First-principles data

PET-OMat-S (machine-learned potential) gives Mg3Hg3S4Se2 (P4mm, no. 99) a lowest zone-center optical phonon frequency (negative if imaginary) of 27.59 cm-1. PBEsol predicts that RbNbS3 (Amm2) has a calculated density of 3.887 g cm⁻³, an average nearest-neighbour interatomic distance of 2.499 Å, a unit-cell edge length a of 4.690 Å, a unit-cell edge length b of 6.946 Å, a lattice constant c of 7.201 Å and a mean distance d_avg of the 11 nearest atoms from the Rb site of 3.431 Å. PBEsol predicts that Ti3WAl4 (C2/m, no. 12) has a formation energy of -0.32 eV/atom. r2SCAN+D3(BJ)-ATM gives RbLiPdF6 (P312, no. 149) a total (electronic + ionic) dielectric constant of 4.7.